| crystal | symmetry | theory | remark | ΔEf [eV/atom] |
|---|---|---|---|---|
| ScYCS | P-3m1 | PET-MAD-S 1.6 (machine-learned potential) | - | -1.54 |
| CuMgBaAs2 | I-4m2 | HSE06 | doubtful: it relaxed to a cell whose proportions differ from the given one's by over 8% | -0.78 |
| ZrZn2O4 | Fd-3m | r²SCAN+rVV10 | - | -2.41 |
| V2Sc2O7 | C2/m | LAK | doubtful: it includes the strain energy of another functional's geometry | -3.28 |
| Al2Te5 | I4/m | PBEsol+D3(BJ)-ATM | - | -0.25 |
| GaMo2Ti | P4/mmm | r²SCAN+SOC | - | -0.20 |
| AlGaP2 | Pmm2 | r²SCAN | - | -0.63 |
| MnTi3 | Immm | HSE06 | - | 0.19 |
| GaAlMg3Se6 | R3m | BLYP | - | -1.09 |
| Sr4SiGeO8 | F222 | HSE06 | - | -2.83 |
| Al3Li2Sr | P6/mmm | SG4 | - | -0.17 |
| Cr2MnMo3V6 | Cmmm | vdW-DF-C09 | doubtful: it includes the strain energy of another functional's geometry | -0.12 |